## ordered SnSe₀.₇₅S₁.₂₅ (space group Cm), 2D form, 1-layer
DFT (LDA) results
remark: doubtful
electron affinity χ: 5.5 eV

## As1 Be1 Li1(100) surface (space group P4/nmm), thickness t = 3.7 Å
SCAN results
ionisation energy: 4.1 eV

## B6 C3 S1 Se2, 2D form
DFT-PBEsol results
remark: doubtful
ionisation energy: 4.6 eV

## Sn2GeSiO8 (space group I-4), neutral Ge-on-Sn antisite (4-fold site), 24-atom cell
SCAN results
theoretical widest DOS gap near the Fermi level EF: 1.784 eV
theoretical energy separation between the highest filled and lowest empty states: 1.784 eV